Crystal	Space group	Method	Calculated E_gap [eV]
InBiCa₂S₅	Cmc2₁	DFT-PBEsol	1.41